Computed values

According to HSE06, substitutional Sb on the Te site in monoclinic AlCuSeTe [Cc] (1 of 8 replaced) (remark: doubtful: it includes the strain energy of another functional's geometry) has a substitution energy of 1.79 eV.
According to MACE-MPA-0+D3(BJ) (machine-learned potential), substitutional Ga on the Hf site in monoclinic hafnium sulfide HfS3 [P21/m] (1 of 8 replaced) has a substitution energy of 4.59 eV.
According to vdW-DF2, substitutional As on the Si site (10-fold site) in orthorhombic molybdenum silicide MoSi2 [Pnma] (1 of 16 replaced) has a substitution energy of 0.62 eV.
According to r2SCAN, In substituting for Mg in MgZnS2 [P-4m2] (1 in 8) has a substitution energy of 3.21 eV.
At the PET-OMat-S (machine-learned potential) level, substitutional As on the Ge site (site 3 of 4) in triclinic GeSiC [P1] (1 of 8 replaced) shows a substitution energy of 0.57 eV.
At the r2SCAN level, substitutional Zn on the Hg site in velikite (SnHgCu2S4) (1 of 4 replaced) shows a substitution energy of -1.41 eV.
According to PET-OMat-S (machine-learned potential), substitutional Mg on the Pt site (next to 2 Cu and 10 Pt) in cubic intermetallic Pt7Cu [Fm-3m] (1 of 28 replaced) has a substitution energy of -1.90 eV.
According to r2SCAN, substitutional Si on the Ge site (5-fold site) in orthorhombic calcium iridium zinc germanide Ca2Ir4ZnGe3 [C222] (1 of 9 replaced) has a substitution energy of -0.86 eV.
According to HSE06, substitutional Pb on the Ti site in antiferrodistortive TiSrO3 (1 of 8 replaced) has a substitution energy of 8.69 eV.
At the MACE-MPA-0 (machine-learned potential) level, B substituting for O in MgY3O [C2/m] (1 in 7) shows a substitution energy of 5.67 eV.
According to r2SCAN, substitutional Ir on the Co site in tetragonal intermetallic CrCoPt2 [P4/mmm] (1 of 8 replaced) (remark: doubtful) has a substitution energy of -0.51 eV.
According to MACE-MPA-0 (machine-learned potential), substitutional Ir on the Si site (site 2 of 5) in 15R-SiC [R3m] (1 of 20 replaced) has a substitution energy of 3.10 eV.
At the HSE06 level, Zn substituting for Cu in TbCu4In [F-43m] (1 in 16) (remark: doubtful: it includes the strain energy of another functional's geometry) shows a substitution energy of 0.24 eV.
At the SevenNet-0 (machine-learned potential) level, P substituting for O (site 7 of 8) in Ca2Ru3O8 [P1] (1 in 16) shows a substitution energy of 3.21 eV.
At the r2SCAN level, Li substituting for Ti in NiAs-type TiSe [P63/mmc] (1 in 18) shows a substitution energy of -0.48 eV.
At the r2SCAN+D3(BJ)-ATM+SOC level, Au substituting for W in hexagonal WC [P-6m2] (1 in 18) (remark: doubtful: it includes the strain energy of another functional's geometry) shows a substitution energy of 5.85 eV.